Calculated properties

Ta3V8Ir (R3m) | r2SCAN | Ta 5d PDOS at EF (states/eV/Ta atom): 0.55 | V 3d PDOS at EF (states/eV/V atom): 0.67 | Ir 5d PDOS at EF (states/eV/Ir atom): 0.74
NiSbTe3 (C2/m) | r2SCAN+rVV10 | Ni 3d PDOS at EF (states/eV/Ni atom): 0.64 | Sb 5s PDOS at EF (states/eV/Sb atom): 0.042 | Sb 5p PDOS at EF (states/eV/Sb atom): 0.30 | Te 5s PDOS at EF (states/eV/Te atom): 0.028 | Te 5p PDOS at EF (states/eV/Te atom): 0.46